First-principles data

DFT (r2SCAN) gives CaCu4Al (space group Cmmm) an E_form of -0.21 eV/atom. DFT (r2SCAN) gives Zn2SeS (space group I-42d) an atomic volume of 21.1 Å3/atom. r²SCAN+rVV10 gives InGaTeO6 (space group P42nm) a bulk modulus B of 203 GPa. DFT-PBEsol predicts that Hf6ReZn5 (space group Cmmm) has a G-modulus of 62 GPa and a Young modulus of 161 GPa. DFT (r2SCAN) gives CoPt3Sn4 (space group Cmce) a G-modulus of 49 GPa and a Young modulus of 130 GPa. HSEsol predicts that Th4CN3 (space group Pm-3m) has a magnetic moment per atom of 0.00 Bohr magnetons per atom. hybrid DFT (HSE06) gives SrTa2O4 (space group Pbcm) a theoretical Eg (direct) of 2.11 eV, a bandgap calculated with spin–orbit coupling (SOC) of 1.77 eV, a mass per unit volume of 9.19 g/cc and a decomposition energy (negative if stable) of 66 meV/atom. hybrid DFT (HSE06) predicts that Cu2AlBSe4 (space group I-4) has a theoretical band gap of 2.65 eV.